Computed values

* C at the Cu/SiO2 coincidence phase boundary, (111) plane of Cu against the O-terminated (0001) plane of α-quartz SiO2, one solute atom per 0.66 nm², matched at 4:1 surface cells, rotated by 0°, SiO2 strained by 2.8% and 2.8%: DFT (r2SCAN) (remark: not checked against measurements; an idealized interface, with no sites tried inside the SiO2; a lower, rearranged form isn't counted) segregation energy from an interstitial site in bulk Cu (negative if bound) (most stable site) -0.49 eV
* O at the Cu(111)/C-terminated 3C-SiC(-1-1-1) coincidence interface, substituting on the most open Cu site, one solute atom per 0.72 nm², matched at 13:9 surface cells, rotated by 13.9°, SiC strained by -1.4% and -1.4%: DFT (r2SCAN) (remark: not checked against measurements; an idealized interface, with no sites tried inside the SiC) segregation energy from an interstitial site in bulk Cu (negative if bound) 0.26 eV
* boron at the coincidence-lattice interface of copper (111) with the (0001) face of β-phase Si3N4, one solute atom per 0.50 nm², matched at 9:1 surface cells, rotated by 0°, Si3N4 strained by -0.3% and -0.3%: DFT (r2SCAN) (remark: not checked against measurements; an idealized interface, with no sites tried inside the Si3N4) segregation energy from an interstitial site in bulk Cu (negative if bound) (most stable site) -1.01 eV
* hydrogen at the coincidence-lattice interface between Cu(111) and the Al-terminated (0001) face of wurtzite-structure AlN, most stable interstitial site, one solute atom per 0.72 nm², matched at 13:9 surface cells, rotated by 13.9°, AlN strained by -2.2% and -2.2%: DFT (r2SCAN) (remark: not checked against measurements; an idealized interface, with no sites tried inside the AlN) segregation energy from an interstitial site in bulk Cu (negative if bound) -0.34 eV
* C at the Σ13 (431) symmetric tilt grain boundary about [-111] in fcc Cu, one solute atom per 0.98 nm²: RPBE (remark: the same calculation in r2SCAN missed its lab check) segregation energy from an interstitial site in bulk Cu (negative if bound) (most stable site) -0.60 eV
* C dopant at the coincidence-site-lattice interface between Cu(111) and two stacked graphene sheets, most stable interstitial site, one solute atom per 0.66 nm², matched at 12:13 surface cells, rotated by 16.1°, graphene strained by -1.5% and -1.5%: r2SCAN+rVV10 (remark: not checked against measurements; an idealized interface, with no sites tried inside the graphene) segregation energy from an interstitial site in bulk Cu (negative if bound) -0.25 eV
* O at the Cu(111)/TaN(0001) coincidence interface with Ta-terminated WC-type TaN, one solute atom per 0.66 nm², matched at 4:3 surface cells, rotated by 30°, TaN strained by -0.6% and -0.6%: DFT (r2SCAN) (remark: not checked against measurements; an idealized interface, with no sites tried inside the TaN) segregation energy from an interstitial site in bulk Cu (negative if bound) (most stable site) -2.80 eV